Simulation summary

PET-OMat-S (machine-learned potential) run on CuPtMo₂ (space group No. 25) finished: isotropic shear modulus μ (Hill approximation) = 66.38 GPa, Young's modulus E in the Hill approximation = 181.8 GPa, Poisson's ratio (Voigt–Reuss–Hill average) = 0.369, vL (polycrystal) = 5.015 km/s, polycrystalline shear wave velocity = 2.283 km/s, Debye temperature (elastic) = 312.9 K
PET-OMat-S (machine-learned potential) run on MgCu₂SiS₄ (space group No. 7) finished: minimum optical phonon frequency ω_min at the Γ point (imaginary modes negative) = 60.40 1/cm
PBEsol+D3(BJ) run on GaRb₂F₅ (space group No. 123) finished: average volume per atom = 18.0 Å^3/atom
DFT-HSE06 run on CaTiSb2 (space group R3m) finished: electronic density of states near the Fermi level (within about 0.2 eV) = 0.284 states/eV per atom, average vF = 4.671 10⁵ m/s
DFT-PBEsol run on RhCu5 (space group Cmmm), +3.6% shear strain between [100] and [001] finished: minimum optical phonon frequency ω_min at the Γ point (imaginary modes negative) = 145.5 1/cm
DFT (LDA) run on CaSrBa₂Se₄ (space group No. 65) finished: total (electronic + ionic) dielectric constant = 16.4
rVV10 run on PdTlKCl₃Br (space group No. 6) (remark: doubtful) finished: hole effective mass mh* harmonically averaged over directions = 1.428 mₑ
DFT (LDA) run on HfSe (space group No. 109) (remark: without LO-TO splitting) finished: maximum zone-center phonon frequency (no LO-TO splitting) = 234 1/cm